Simulation summary

PBE gives TiNbAl6 [C2/m] a density of states within about 0.4 eV of the Fermi energy of 0.313 states/eV per atom.